Calculated properties

Task: estimate the HSE06 result for near-interfacial O_i defect in an a-Al2O3/a-InGa3Zn2O8 stack (2.9 Å into the amorphous Al2O3 from interface 2, bonded to 2 O at charge +2, bonded to 3 Al at charge -2) (remark: one site in one model; shallow levels aren't counted).
Answer: stable charge state q at E_F = E_V (amorphous InGa3Zn2O8) 2 e and equilibrium defect charge in the n-type limit, E_F = E_C of amorphous InGa3Zn2O8 -2 e

Task: estimate the HSE06 result for oxygen vacancy with 2 incorporated fluorine atoms near the interface of amorphous HfO2 on amorphous InGa3Zn2O8 (1.0 Å into the amorphous HfO2 from interface 1) (remark: one site in one model; shallow levels aren't counted).
Answer: stable charge state q at E_F = E_V (amorphous InGa3Zn2O8) 2 e and equilibrium defect charge in the n-type limit, E_F = E_C of amorphous InGa3Zn2O8 0.00 e